Simulation summary

- formation of N(CH3)2* and NH2* from (CH3)2NNH2* on molybdenum (110) precovered with CH2CHCH2 at an areal density of 2.7 × 10¹⁴ cm⁻², supercell area of 1.12 nm²: r2SCAN+rVV10//rev-vdW-DF2 (remark: the same calculation in rev-vdW-DF2 missed its lab check on clean surfaces' barriers; the layer rearranges into a higher form than its reference, and a lower one may exist; any barrier to entering the layer is left out) energy of the transition state relative to the gas-phase reactant -0.64 eV
- aqueous etching of the Hf-O bond in a Hf(OH)3-OAl(OH)2(H2O) cluster modelling doped or mixed HfO2 by HF assisted by H3O⁺, via initial addition of the incoming ligand to the metal, 1 M etchant as a preformed complex, 3 added explicit waters: ωB97M-V/SMD//B3LYP-D4 (remark: this method missed its lab check; the metal has fewer neighbors than in many solids, so may react far more easily than its film; the metal may hold too few waters; ωB97M-V's barriers on metals are below measured ones; forms with a further bridge, which can be much lower, were left out) Gibbs energy barrier at 25 °C (largest rise from the reactants or any minimum reached first) 46.1 kJ/mol, log10 of the Eyring rate per bond in s⁻¹ (25 °C, 1 mol/L of preassociated etchant) 4.7
- migration of the complex of substitutional Cu and a vacancy on Rh sites along the Σ3 (112) symmetric tilt grain boundary about [1-10] in CsCl-structured RhAl: r2SCAN (remark: not checked against measurements) migration barrier (along [1-10]) 3.50 eV
- amorphous Ga-Zn oxide (Ga:Zn = 1:1), O atom (bonded to 2 Ga and 1 Zn; 3.69 Å from the defect) at interstitial H (charge -1; as H on metal; nearest metals Zn at 1.6 Å, Ga at 1.8 Å, Zn at 2.4 Å, Ga at 3.0 Å and Zn at 3.1 Å): r2SCAN (remark: not checked against measurements; a learned potential made the glass; usually not the lowest form at this charge; without the cell's charged background, about 0.2 eV higher per unit of positive charge; with the core hole its sign may differ) initial-state O 1s binding-energy shift (relative to its element's mean in the defect-free film) -0.18 eV, initial-state O 1s binding-energy shift (relative to the same atom without the defect) -0.39 eV
- the aqueous cleavage of the Si-H bond of Si(OSiH3)2(SiH3)-H (a cluster model of silicon's native oxide) by OH⁻ with N(CH3)4⁺, 3 further explicit waters, etchant at 1 mol/L, its parts already together, associative path: r2SCAN-D4/SMD//B3LYP-D4 (remark: this method missed its lab check; in ωB97M-V/SMD it lies below a neighboring minimum, so is no barrier from that side) Gibbs energy of the third transition state relative to the separated reactants (H transfer, 25 °C) -10.0 kJ/mol
- HfZrO4 (space group Pc), C on O's site next to interstitial H, on the O site with 2 Hf + 2 Zr neighbours at a mean 2.19 Å, net spin 1 μB at charge 0 and 0 μB at charge -1, in a metastable form at charge 0: HSE06 (remark: one charge is never the lowest (negative U); such values missed their lab check) emission width at 0 K (electron capture at charge 0) 0.52 eV
- low-density amorphous InGaZnO4 (5.24 g/cm³), H atom (neighbours Ga at 1.55 Å (which has 3 O); nearest O at 2.69 and 2.71 Å) at an O vacancy holding one H (charge 0; as H on metal; the missing O was bonded to 2 In and 1 Ga; nearest metals Ga at 2.0 Å, In at 2.3 Å, In at 2.9 Å, Ga at 3.0 Å and In at 3.5 Å): r2SCAN (remark: a learned potential made the glass; it may ionize in a larger cell; this form is never the stable one in HSE06) net s spin on the atom (in its PAW sphere) 0.002 electrons
- initially bare hexagonal La2O3(0001), after adsorbing 0.8 HBr per nm², 1.20 nm² cell: r2SCAN+rVV10 mean Bader charge (added H bonded to 1 O) 0.57 e, mean H-O bond length (added H bonded to 1 O) 0.966 Å